Computed values

| Compound | Symmetry | Case | Theory | Result |
|---|---|---|---|---|
| VPtNi | Imm2 | +2% uniaxial deformation along [100] | GGA-PBE | DOS within ~0.2 eV of EF 0.835 states/eV per atom; average Fermi velocity 3.342 10⁵ m/s; ΔE vs. the undeformed cell 4.349 meV/atom; uniaxial stress σ (positive in tension) 4.438 GPa |
| LuAg2In | Fm-3m | - | GGA-PBE | DOS within ~0.2 eV of EF 0.354 states/eV per atom; average Fermi velocity 7.741 10⁵ m/s |